Simulation summary

[PBEsol] Rb2VCl4Br2 (I4/mmm): N(E) within ~0.4 eV of EF = 0.441 states/eV per atom, spin polarisation of the electronic states near the Fermi level = 99.11 %, highest spin moment of any atom = 0.979 Bohr magnetons